Q: What does DFT (PBEsol) give for Nb substituting for Ti (6-fold site) in Ti2Ni (Fd-3m) (1 in 16)?
A: The density of states within about 0.4 eV of the Fermi level is 1.455 states/eV per atom.